{"compound": "rhombohedral AlInMgO4", "space_group": "R3m", "system": "Al-site Si (Si_Al), 1 in every 4 substituted", "method": "DFT (PBEsol)", "cell parameter a [Å]": 3.303, "c lattice constant [Å]": 25.18, "mean dopant-site bond length (CN = 5) [Å]": 1.772, "relative variation of the volume per atom [%]": 1.126}
{"compound": "cubic RuFe (001)", "space_group": "Fd-3m", "system": "7.3 Å thin film", "method": "optB88-vdW", "remark": "not the ground state; doubtful", "density of states within about 0.2 eV of the Fermi energy [states/eV per atom]": 1.496}
{"compound": "Fe3Sn", "space_group": "P63/mmc", "system": "(0001) surface, 6.4 Å film", "method": "MACE-MPA-0 (machine-learned potential)", "surface energy σ [J/m^2]": 1.38}
{"compound": "GaAs", "system": "As-site Ge (Ge_As), 1 in every 16 substituted", "method": "PET-OMat-S (machine-learned potential)", "substitution energy E_sub [eV]": 0.91}
{"compound": "Cu2Al3", "space_group": "R-3m", "system": "(10-11) surface, 9.8 Å film", "method": "EAM (force field)", "surface energy σ [J/m^2]": 1.31}
{"compound": "monoclinic Pb2Hf2Sr2As", "space_group": "Cc", "method": "PET-OMAD-S (machine-learned potential)", "Debye temperature ΘD from the average sound velocity [K]": 176.1}
{"compound": "rock-salt AgCl", "space_group": "Fm-3m", "method": "WC", "remark": "doubtful: it includes the strain energy of another functional's geometry", "enthalpy of formation [eV atom⁻¹]": -0.42, "observed": "formation enthalpy = -127 kJ/mol (298.15 K)"}
{"compound": "hexagonal SrIn3", "space_group": "P6_3/mmc", "method": "PET-OMAD-S (machine-learned potential)", "enthalpy of formation [eV atom⁻¹]": -0.37}